{"formula": "Ga2AlAsSb2", "sg": "P3m1", "xc": "PBE", "remark": "doubtful", "elastic constant C44 [GPa]": 27.69, "Poisson's ratio (Hill average)": 0.290, "Vickers hardness (empirical estimate) [GPa]": 3.752, "longitudinal speed of sound in a polycrystal [km/s]": 4.184, "transverse speed of sound in a polycrystal [km/s]": 2.276, "elastic Debye temperature [K]": 249.0}